Computed values

Nb3TiC2Sn2 (No. 156) by r²SCAN => density of electronic states g(E) within roughly 0.2 eV on either side of the Fermi level 0.462 states/eV per atom, isotropic shear modulus μ (Hill approximation) 86.09 GPa, VRH-averaged elastic modulus E 218.9 GPa, elastic stiffness c11 254.0 GPa, elastic stiffness c12 86.80 GPa, elastic stiffness c13 122.6 GPa
GaB4As3PSb (P1), at 3 GPa by r²SCAN0 => computed band gap 2.3 eV
Ba2SrSn3O9 (No. 65) by vdW-DF-C09 => formation energy -2.4 eV per atom
Ba2BiSbO6 (R-3) by HSE => computed band gap 2.9 eV
Ba4YBiO8 (No. 65), on the lattice of Ba4YSbO8 by HSE => computed band gap 3.7 eV
Co2GaGe (No. 225) by GGA-PBEsol => elastic stiffness c12 151.6 GPa, elastic stiffness c44 59.75 GPa, largest atomic spin magnetic moment 0.615 μB, νH 0.359, longitudinal sound velocity vl (polycrystalline) 5.405 km/s, transverse acoustic velocity vT in polycrystalline form 2.536 km/s
HgCdSeTe (P3m1), +2.4% uniaxial strain along [1-100] by SOGGA => cell volume per atom 31 Å³ per atom
copper(II) metavanadate (No. 2) by PBEsol+DMFT => largest screened d-shell local moment in the paramagnetic phase 0.804 μB, largest instantaneous d-electron local moment 0.933 μB
HgMgSeTe (No. 31) by r²SCAN => formation energy -0.8 eV per atom
zinc metasilicate (No. 155) by GGA-PBEsol => elastic stiffness c33 432.1 GPa, elastic stiffness c44 86.66 GPa, νH 0.332, longitudinal sound velocity vl (polycrystalline) 8.120 km/s, transverse acoustic velocity vT in polycrystalline form 4.071 km/s, Debye characteristic temperature from elastic data 655.6 K
Zn3Bi2S2Cl8 (C2/m) by rev-vdW-DF2 => average electron effective mass 0.71 m_e
PbHg3S4 (No. 215) by BLYP (remark: doubtful) => direction-averaged optical dielectric constant 8.986, n_avg (long-wavelength limit, mean over directions) 2.998